First-principles data

Calculations on CdPbSeTe (No. 156) with SCAN+rVV10 yield a formation energy of -0.4 eV/atom.